Task: estimate the r2SCAN ΔSCF on r2SCAN+rVV10 geometries result for a surface Zn atom (bonded to 3 O, and to F of the adsorbate; 1.4 Å below the adsorbate-free surface's top heavy atom) beside intact adsorbed MoF6 on hydroxylated wurtzite ZnO(0001) with a bridging OH density of 5.6 × 10¹⁴ cm⁻² (at a coverage of 0.92/nm²) (remark: its lab check passed, but had no case like this; the slab has an unscreened polarization field; partly dissociated, with a bond stretched by over 18%; a bond of the surface opens).
Answer: final-state (screening) part of the Zn 2p3/2 shift (relative to the substrate's own line) 0.35 eV